Simulation summary

## B-Ta$_2$O$_5$ [C2/c], substitutional lithium on the tantalum site
r2SCAN meta-GGA results
remark: this charge state isn't settled
r$_{min}$(Li–O), charge state q = +2: 1.85 Å
Li off-site displacement, q = +2: 0.61 Å
r$_{min}$(Li–O), charge state q = +1: 1.83 Å
Li off-site displacement, q = +1: 0.66 Å
r$_{min}$(Li–O), charge state q = 0: 1.81 Å
Li off-site displacement, q = 0: 0.70 Å

## rhombohedral ZnInGaO$_4$ [R3m], substitutional lithium on the gallium site
r2SCAN meta-GGA results
r$_{min}$(Li–O), charge state q = -1: 1.88 Å
Li off-site displacement, q = -1: 0.22 Å
r$_{min}$(Li–O), charge state q = -2: 1.97 Å
Li off-site displacement, q = -2: 0.01 Å